DFT results

## monoclinic HfO2, O(i)–Nb(Hf), charge -2, spin 1/2, about C1 symmetry, nucleus: O with 2 Hf at 2.07 to 2.16 Å, 1 Nb at 2.08 Å and 2 O at 2.31 to 2.37 Å, part of the defect, 2.08 Å from the atom with the most spin
DD-PBE0 on HSE06 geometries results
¹⁷O isotropic hyperfine coupling constant: -1.44 MHz
A_dip(¹⁷O) (A∥ = A_iso + 2A_dip): -5.16 MHz
nuclear quadrupole coupling constant of ¹⁷O: 2.17 MHz
spin-up minus spin-down electron count in the atom's Voronoi cell: 0.031 electrons

## an extra Sn atom in hydrogenated amorphous silicon carbonitride (SiCN:H) with 21% H, charge 0, mean over cells
DD-PBE0 on r2SCAN geometries results
remark: not checked against measurements; the glass is a bond-switching model; the guest binds to a flaw of the glass in some cells; a lower path may be missing; the glass settles at the lowest site, which raises the barrier
E_m (10 Å, from lowest-energy site): 3.38 eV

## lone H2 molecule on pristine, unsupported monolayer 1H-MoS2, physisorbed
HSE06-D3(BJ) on r2SCAN+rVV10 geometries results
calculated zone-center energy gap in a periodic sheet of 81 atoms: 2.17 eV

## gallium aluminum arsenide Ga7AlAs8 [F-43m], point defect Be(Al), alloy with ordered site occupancies
r2SCAN with HSE06 band edges + a hydrogenic model with r2SCAN's band mass results
remark: spin-orbit coupling matters here, and is left out; this method missed its lab check
(-/0) thermodynamic transition level above the valence band edge: 0.04 eV
(-/0) thermodynamic transition level below the conduction band edge: 1.45 eV